Computed values

| Compound | Case | Functional | Remark | Result |
|---|---|---|---|---|
| bare Mo(110) | reaction Hf(NMe2)4 → Hf(NMe2)3* + NMe2* (Hf(NMe2)4 = tetrakis(dimethylamido)hafnium) at a full inhibitor layer of trimethoxy(propyl)silane (bound by Si(nPr)(OMe)3 → SiC5H13O2* + CH2O* + ½ H2; 2.0 per nm²), 1.54 nm² cell | optB88-vdW//r2SCAN+rVV10 | not checked against measurements; an unconfirmed saddle; the inhibitors move aside, over an unknown barrier | TS energy relative to separated reactants 0.74 eV; transition-state energy relative to the adsorbed state 1.72 eV; increase in TS energy caused by the inhibitor, relative to the uninhibited surface, each at its best site 3.49 eV |
| a-InGaZnO<sub>4</sub> obtained at a quenching rate of 3 K ps⁻¹ | O atom (neighbours Ga at 1.84 Å (which has 4 O), Ga at 1.86 Å (4 O), In at 2.18 Å (5 O)), quenched sample no. 3, free of defects, convolved with a 1 eV broadening function, energies calibrated on the observed peak of ZnO | LAK with a full core hole on r2SCAN geometries | not checked against measurements; a learned potential made the glass | oxygen K-edge photoabsorption cross section at peak 1 of 2 1.07 Mb; O K-edge XANES peak height (absolute cross section, 2nd of 2 peaks) 0.32 Mb |
| initially bare AlN(10-10), after adsorbing 4.3 H per nm² | 0.93 nm² cell | HSE06//r2SCAN+rVV10 | - | energy of the highest occupied electronic state in the slab's upper half, with the vacuum level at zero -6.76 eV; CBM of the slab's upper half vs. vacuum -2.20 eV |
| electron-induced ion-pair dissociation of gaseous HfF<sub>4</sub>(OH<sub>2</sub>) into H<sub>2</sub>O⁺ and HfF<sub>4</sub>⁻ | - | r2SCAN-D4//ωB97X-D3(BJ) | not checked against measurements | minimum energy thermochemically required for the reaction at 0 K 12.67 eV |